{"formula": "Zr6SnBi", "sg": "Amm2", "xc": "DFT (r2SCAN)", "mean atomic volume [A^3/atom]": 22.7}
{"formula": "Sr₂Ni₂In", "sg": "#71", "xc": "DFT (r2SCAN)", "bare plasma frequency ωpl [eV]": 3.47, "root-mean-square Fermi velocity [×10⁵ m/s]": 3.95, "electrical resistivity times electron MFP [×10⁻¹⁶ Ω m²]": 18.0, "ωp,min [eV]": 2.01, "largest intraband plasma frequency [eV]": 4.28, "ρλ product along the best axis [×10⁻¹⁶ Ω m²]": 13.5}
{"formula": "GdCo₂SiP", "sg": "#107", "xc": "hybrid DFT (HSE06)", "calculated VBM–CBM gap [eV]": 0.00}
{"formula": "SrPb₂CdCl₈", "sg": "#10", "xc": "r2SCAN shifted to the HSE06 gap + spin-orbit coupling", "direct absorption onset at α = 1 μm⁻¹ [eV]": 4.02, "calculated onset–gap separation (E_onset − E_gap) [eV]": 0.25, "direct absorption onset at α = 10 μm⁻¹ [eV]": 4.28, "optical absorption coefficient for vertical transitions at a wavelength of 589 nm [per μm]": 0.00, "ideal PCE at 0.5 μm absorber thickness (direct transitions only) [%]": 0.0}